Simulation summary

| crystal | space group | system | method | result |
|---|---|---|---|---|
| Ti$_2$TaO$_2$N | P3$_1$21, trigonal | species: O2 | r2SCAN | energy released on O$_2$ uptake 9.09 eV per molecule; first-step gravimetric O$_2$ capacity 1.5 % |
| LiGaNb$_2$O$_4$ (lithium gallium niobium oxide) | P6$_3$/mmc, hexagonal | - | HSE06 | calculated electronic band gap 0.00 eV |